First-principles data

Calculations on a shorted capacitor of polar (Pca21) Hf0.5Zr0.5O2 (001) between Mo(111) electrodes (8 cation planes thick, ordered alloy, bcc Mo strained to fit the film, abrupt single-domain model, polarization counted from cubic fluorite) with TASK on r²SCAN+rVV10 geometries (remark: the same calculation in r2SCAN+rVV10 missed its lab check; the electrode is strained by up to 6.3%; an electrode reconstructed; includes any change in the interface's bonding) yield a Δφ$_{Bn}$ on switching P from pointing toward the electrode to pointing away from it of -0.91 eV.
With HSE06 ΔSCF on r²SCAN+rVV10 geometries, we obtain for an O atom (bonded to Mo; one of 2 alike) of intact adsorbed MoO2Cl2 on Si(100)-(2×1) with one NH$_{2}$ and one H coadsorbed on each dimer in a non-alternating arrangement along the row (adsorbed at a surface density of 0.85 × 10¹⁴ per cm²) (remark: not checked against measurements; at best metastable, as a reacted form is lower; less sure, as electrons probably drifted into a level that the hole pulls down) an O 1s BE shift (reference: O attached to Mo in MoO$_{2}$Cl$_{2}$ vapor) of -3.65 eV.
With harmonic transition-state theory on optB88-vdW//rev-vdW-DF2, we obtain for the reaction Mo(Cp)* → Mo(cyclo[CCHCHCHCH])* + H* on Mo(110) (remark: the same calculation in rev-vdW-DF2 missed its lab check on barriers; the barrier may be too low, as DFT didn't follow the whole path) a log10 of the rate constant of the forward reaction in s⁻¹ at 200 °C of 6.7, a log10 of the rate constant of the forward reaction in s⁻¹ at 300 °C of 7.9, a log10 of the rate constant of the forward reaction in s⁻¹ at 400 °C of 8.7 and a log10 of the reverse reaction rate per site in s⁻¹ at unit coverages and 300 °C of 4.4.
Calculations on sulfur adatom on free-standing monolayer hexagonal BN with HSE06 hybrid DFT (remark: the conduction band edge is a weakly bound state; such values missed their lab check) yield a transition level ε(+/0) measured down from the CBM of 5.86 eV and a transition level ε(0/-) measured down from the CBM of 2.00 eV.
Calculations on a substitutional F impurity at the O site adjacent to a vacancy on the O sublattice (F$_{O}$–V$_{O}$) in alpha-quartz GeO$_{2}$ (minimum-energy geometry along the jump path) with DFT (PBEsol) (remark: a rival form or path lies close; not checked against measurements) yield a relaxation volume ΔV$_{rel}$ of the +1 charge state, Fermi energy at the valence band edge of -8.7 Å³ and a relaxation volume ΔV$_{rel}$ of the +1 charge state, Fermi energy at the conduction band edge of -3.7 Å³.
With PBE0-D3(BJ)/SMD//B3LYP-D4, we obtain for Si–Sn bond oxidation in SiH$_{2}$(OH)-SnH$_{3}$ (SiGeSn model cluster) by aqueous HO$_{2}$⁻ (explicit solvation by 3 extra waters, 1 molar etchant, oxidation in more than one elementary step) (remark: this method missed its lab check) an activation free energy at 25 °C (largest rise from the reactants or any earlier minimum) of 39.3 kJ/mol and a log10 of the Eyring rate constant per bond (s⁻¹) at 25 °C and 1 M etchant of 5.9.
With transition-state theory with Eckart tunneling on ωB97M-V//ωB97X-D3(BJ), we obtain for the oxidative addition RhCl3(g) + SiH4(g) → RhH(SiH3)Cl3(g) (remark: this method missed its lab check on rates; a ground state's spin is unsure; overstated, as the saddle lies below the reactants; may be far slower at low pressure) a common logarithm of the limiting high-pressure reaction probability per collision at 100 °C of 0.0, a common logarithm of the limiting high-pressure reaction probability per collision at 200 °C of -0.3, a common logarithm of the limiting high-pressure reaction probability per collision at 300 °C of -0.8 and a common logarithm of the limiting high-pressure reaction probability per collision at 400 °C of -1.3.
Calculations on a shorted capacitor of polar (Pca21) Hf0.5Zr0.5O2 (001) on W(110) and under Mo(110) (8 cation planes thick, ordered alloy, bcc W and bcc Mo strained to fit the film, abrupt single-domain model, polarization counted from cubic fluorite, polarized toward the top interface) with HSE06 band edges on the r²SCAN+rVV10 line-up (remark: this method missed its lab check) yield an electron Schottky barrier height with polarization pointing away from the interface of 1.98 eV, an electron barrier Φ$_{e}$ at the interface with positive bound polarization charge of 1.85 eV, a hole barrier Φ$_{h}$ at the interface with negative bound polarization charge of 3.79 eV and a Schottky barrier for holes Φ$_{Bp}$ (P toward the contact) of 3.92 eV.
With HSE06 + Boltzmann transport with a constant mean free path, we obtain for LaRu$_{2}$Ge$_{2}$ [I4/mmm] (at the r2SCAN equilibrium geometry) (remark: the same calculation in r2SCAN missed its lab check; so anisotropic that a polycrystal's value can lie far from the mean) a weak-field ordinary Hall coefficient at 295 K with the magnetic field along the a axis of 2.76 ×10⁻¹⁰ m³/C, a R$_{H}$ (ordinary, B → 0, B ∥ c, T = 295 K, negative if electron-like) of 1.34 ×10⁻¹⁰ m³/C and an ordinary R$_{H}$ at 295 K (low-field limit, directional average, negative if electron-like) of 2.29 ×10⁻¹⁰ m³/C.
Calculations on *CH$_{2}$NH$_{2}$ → *CHNH$_{2}$ + *H on the Ni/Si-terminated NiSi(111) facet with harmonic transition-state theory on optB88-vdW//rev-vdW-DF2 (remark: the same calculation in rev-vdW-DF2 missed its lab check on barriers) yield a log10 of the rate constant of the forward reaction in s⁻¹ at 200 °C of 1.4, a log10 of the rate constant of the forward reaction in s⁻¹ at 300 °C of 3.6, a log10 of the rate constant of the forward reaction in s⁻¹ at 400 °C of 5.1 and a log10 of the reverse reaction rate per site in s⁻¹ at unit coverages and 300 °C of 2.0.
With HSE06 on r²SCAN+rVV10 geometries, we obtain for Sm-substituted m-phase HfO$_{2}$ (P21/c) with a Sm cation fraction of 6.25% and a compensating O-vacancy fraction of 1.56% (0 GPa, Hf$_{30}$Sm$_{2}$O$_{63}$ quasirandom supercell, single configuration) (remark: not checked against measurements) a relative energy with respect to the ferroelectric Pca2_1 phase of -56.7 meV per formula unit.
With HSE06 ΔSCF on r²SCAN+rVV10 geometries, we obtain for a Si atom (in Cl4Si2; bonded to Cl and Si, and to 2 O of the surface) of the adsorbed product of the step O-H* + O-Si(SiCl3)Cl2* → (O)2Si(SiCl3)Cl* + HCl (earlier: Si2Cl6 binds at O-H and loses Cl as HCl; SiCl3 = trichlorosilyl) on non-crystalline InGaZnO$_{4}$ carrying 6.9 OH per nm² of surface (adsorbed at a surface density of 0.86 × 10¹⁴ per cm²) (remark: its lab check passed, but had no case like this; one small patch, and a learned potential made the glass; the surface is metastable, as it has a lower form; the product may have lower forms) a Si 2p3/2 binding energy (referenced to the vacuum level of the adsorbate-free surface, calibrated to one measured line) of 106.82 eV.
Calculations on the gas-phase dissociative electron attachment e⁻ + GeH3(iPr) → GeH3 + iPr⁻ with PBE0-D3(BJ)//ωB97X-D3(BJ) (remark: not checked against measurements) yield a 0 K thermochemical threshold energy of 3.30 eV.
Calculations on the reaction NH$_{3}$* + O* → NH$_{2}$* + OH* on Si-terminated NbSi$_{2}$(10-12) with harmonic transition-state theory on optB88-vdW//rev-vdW-DF2 (remark: the same calculation in rev-vdW-DF2 missed its lab check on barriers; the surface itself rearranges; the barrier may be too low, as DFT didn't follow the whole path) yield a log10(k$_{f}$/s⁻¹) at 200 °C, per site at unit coverages of 5.4, a log10(k$_{f}$/s⁻¹) at 300 °C, per site at unit coverages of 6.6 and a log10(k$_{f}$/s⁻¹) at 400 °C, per site at unit coverages of 7.4.
With PBEsol ΔSCF on r²SCAN geometries, we obtain for a substitutional Li impurity at the Zn site adjacent to the H interstitial (Li$_{Zn}$–H$_{i}$) in wurtzite ZnO (charge 0, atom: Zn with 4 O at 1.96 to 2.00 Å and 1 Li at 2.61 Å, 2.6 Å from the defect) (remark: such values missed their lab check, which had only other elements) a Zn 2p XPS chemical shift relative to the defect-free host of -0.02 eV.
Calculations on an antiparallel bilayer of SnS2 sliding from AbC AcB to AbC BaC stacking (at -2% biaxial strain, sites lettered from the bottom, anions in capitals) with DFT-LDA (remark: not checked against measurements) yield a shear domain wall energy (Frenkel-Kontorova model) of 0.825 eV/nm, an E$_{DW}$ (tensile wall, FK model) of 1.364 eV/nm and a width of a tensile stacking boundary according to the Frenkel-Kontorova model of 5.86 nm.